rocksalt PbSe; HSE06 hybrid DFT; calculated largest energy gap near the Fermi level: 0.801 eV; calculated HOMO-LUMO energy gap ΔEHL: 0.801 eV; vs expt.: band gap 0.28 eV (300 K, direct)
laurionite-type BaHOCl (010) surface, film 4.8 angstroms in thickness; HSE12; electron affinity: 1.06 eV
BaNi4Au8 in I4/mmm, neutral nickel self-interstitial (Ni(i)), relative to the pure elements, supercell of 26 atoms; SCAN+rVV10 (remark: doubtful: it includes the strain energy of another functional's geometry); defect formation energy: 2.08 eV
SnMoO4 in I41md, tantalum-on-molybdenum substitution (Ta(Mo)), sublattice concentration 1/4; HSE06 hybrid DFT (remark: not the ground state; doubtful: it includes the strain energy of another functional's geometry); substitution energy: -3.22 eV
HfPd8Al2 (001) surface in Immm, film 12.2 angstroms in thickness; r2SCAN meta-GGA; E_vac − EF: 4.70 eV
Rb2PdBrCl2I in Amm2; LAK; V/N: 35.3 Å³/atom
Co2B in I4/mcm; r2SCAN meta-GGA; cell parameter a: 4.921 Å; lattice parameter c: 4.261 Å; vs expt.: a = 5.016, c = 4.22 Å (CuAl2 type, X-ray powder diffraction)
Sc3CoIn2 in P4/mmm; optB88-vdW (remark: doubtful: a missing or small moment may come from starting with too little spin, or none); electron spin polarization in an energy window around EF: -1.71 %